First-principles data

According to rev-vdW-DF2//r²SCAN+rVV10, the etch step *Ru + *OH + HBr(g) → *Ru-Br + H2O(g) (HBr turning OH into H2O; once the site has reacted with 1 HBr) on bare RuO2(110) (1.18 nm² cell) (remark: not checked against measurements; a better way to the gas may need less; its electronic state is in doubt; r2SCAN+rVV10's magnetism here may be an artefact) has a ΔE_des of the gaseous product of 2.15 eV.

According to r²SCAN+rVV10, the band of the antisymmetric deformation of CH3 bonded to Si (mixed with the antisymmetric deformation of CH3 bonded to Ru and Si; 2 modes per cell) at the reacting site before the step SiMe3* → SiMe2* + Me* (earlier: SiMe3(NMe2) dissociates at its bond to NMe2) on clean Ru(0001) (1.0 nm² surface cell) has a contribution of the assigned motion to the band of 75 %.

At the r²SCAN+rVV10 level, the band of the C-N stretch of NH bonded to C and two Co (one mode per cell) at the reacting site after the step aniline → NHPh* + H* (aniline dissociates at a bond to H) on clean Co(0001) (0.8 nm² surface cell) (remark: the product may have lower forms) shows an average bond length for the stretching mode of 1.392 Å, a Cartesian interatomic force constant along the bond of 24.4 eV/Å² and a contribution of the assigned motion to the band of 57 %.

According to LAK on r²SCAN geometries, an In atom (bonded to 6 O; 3.07 Å from the defect) at an O vacancy holding two H (charge +2; as one H on metal and a hydroxyl; the missing O was bonded to 3 Ga; nearest metals Ga at 1.8 Å, Ga at 2.3 Å, Ga at 2.7 Å, Ga at 3.0 Å and Ga at 3.0 Å) in amorphous In-Ga mixed oxide with a molar In-to-Ga ratio of 1:2 (remark: such values missed their lab check, which had only other elements; a learned potential made the glass) has a C_Q(¹¹⁵In) of 316 MHz.